HfSiO4 (I41/amd), Ti on Hf's site next to a vacancy of Si, charge -1, spin 1/2, about C2v symmetry, nucleus: Hf with 8 O at 2.12 to 2.18 Å, 2.14 Å from the atom with the most spin | hybrid DFT (HSE06) (remark: the isotropic part lacks core polarization) | ¹⁷⁷Hf principal hyperfine coupling constant (smallest in magnitude): -8.31 MHz | intermediate-magnitude principal value of the ¹⁷⁷Hf hyperfine tensor: -9.26 MHz | principal component of A(¹⁷⁷Hf) with the largest absolute value: -9.83 MHz
hydrolysis of the Si-Si bond in SiH(SiH₃)₂-SiH₃ (a cluster model of silicon) in aqueous solution, pure water, 2 explicit water molecules added, direct reaction, no adduct formed | LC-ωPBE-D3(BJ)/SMD//B3LYP-D4 (remark: this method missed its lab check; the change with temperature is unreliable) | log10 of the pseudo-first-order Eyring rate constant per bond in s⁻¹ at 80 °C in pure water: -13.0 | log10 of the pseudo-first-order Eyring rate constant per bond in s⁻¹ at 160 °C in pure water: -9.7
hydroxylated m-HfO₂ (001) facet with 7.6 bridging OH groups per nm², ordered monolayer of the silanetriol C18H40O3Si (O-H* + R-Si(OH)3 → O-Si(OH)2R* + H2O, R = octadecyl), 3.79 molecules per square nanometre, with 1 in the computational cell | rev-vdW-DF2 (remark: the silanes aren't cross-linked) | n(gauche) for the tail bonds: 0 per cell | ⟨N_bonds⟩ (molecule–surface): 3 per molecule | average adsorbate–substrate bond length d(Si–O): 1.80 Å | O(molecule)–Hf(surface) bond length: 2.25 Å
low-density amorphous InGaZnO₄ (5.53 g/cm³), O atom (neighbours Ga at 1.84 Å (which has 4 O), Zn at 1.98 Å (4 O), Zn at 1.99 Å (4 O), In at 2.28 Å (6 O)), quenched sample no. 8, free of defects, convolved with a 1 eV broadening function, energies calibrated on the observed peak of ZnO | r2SCAN with half a core hole (remark: not checked against measurements; a learned potential made the glass) | cross section at the 1st of 2 maxima in the O K-edge NEXAFS spectrum: 1.11 Mb | O K-edge XAS peak cross-section (peak 2 of 2): 1.37 Mb
decomposition of AlH(CH₃)₂* to Al(CH₃)₂* + H* over aluminum-terminated Al₃Ta(110) with preadsorbed tantalum (17.9 atoms/nm²), 1.4 nm² of surface per periodic cell | harmonic transition-state theory on RPBE//rev-vdW-DF2 | base-10 logarithm of the per-site reverse rate constant in s⁻¹ at 300 °C and unit coverages: 8.1 | common logarithm of the reaction probability per molecule striking the surface from the gas at 300 °C: 0.0
Si0.5Ge0.5(100), with OH on each dimer's Si and H on its Ge, on alternate sides of the row, band of the Si-O stretch of OH bonded to Si (2 modes per cell) at the reacting site after the step O-H* + MoO2Cl2 → O-MoO2Cl* + HCl, 1.2 nm² cell | r2SCAN+rVV10 (remark: one random arrangement of the alloy; the product may have lower forms) | avg. bond length (stretching bonds): 1.650 Å | Cartesian force constant of the bonded pair projected onto the bond axis: 25.3 eV/Å² | contribution of the assigned motion to the band: 71 %
substitutional S on the Ti site 1.3 Å below the Si-terminated C49-TiSi₂(021) surface, a < c < b, S relaxes to an off-lattice position | BEEF-vdW on rescaled rev-vdW-DF2 geometries (remark: the same calculation in rev-vdW-DF2 missed its lab check on pure metals; the real surface would probably be partly covered by its own adatoms; metastable, as the impurity lies lower away from the site) | formation energy of substitutional S on the Ti site relative to H₂S(g) − H₂(g) and Ti(s): 2.18 eV
aluminium nitride, Au(Al) center, charge +2, spin 1, about C3v symmetry, nucleus: Al with 4 N at 1.87 to 1.96 Å, 3.11 Å from the atom with the most spin, mean of 3 alike | hybrid DFT (HSE06) | e²qQ/h of ²⁷Al: 6.32 MHz | EFG asymmetry parameter η: 0.48 | N↑ − N↓ in the atom's Voronoi cell: 0.002 electrons | p-orbital spin population in the atom's PAW sphere: 0.001 electrons
H_i close to the Si(001)–HfSiO₄ boundary, 0.1 Å into the amorphous HfSiO4 from interface 2, the lower (001) face of Si against HfSiO4, bonded to 2 Si at charge +1, bonded to 1 Si at charge -1 | HISS (remark: one site in one model; the same calculation in HSE06 missed its lab check) | E(+1/-1) − EV, with EV of Si: 0.99 eV
bare Pt(111) substrate, ordered monolayer of the carboxylic acid C19H38O2 (R-COOH → RCOO* + ½ H2, R = octadecyl), 3.75 molecules per square nanometre, with 1 in the computational cell | r2SCAN+rVV10 on rev-vdW-DF2 geometries (remark: this kind of calculation missed its lab check; such changes were mostly too negative) | Φ_coated − Φ_uncoated: -1.82 eV
dissociative attachment of a free electron to HfF₄(C₂H₄) (gas phase, products HfF₃(C₂H₄)⁻ and F) | CCSD(T)//ωB97X-D3(BJ) (remark: not checked against measurements) | thermochemical threshold at 0 K: 4.27 eV
hafnium diffusion along the Σ5 (210)[001] symmetric tilt grain boundary in fcc iridium | DFT-PBEsol (remark: the same calculation in r2SCAN missed its lab check) | Q ∥ [001] (incl. any defect formation): 3.28 eV | Q ∥ [12̄0] (incl. any defect formation): 3.87 eV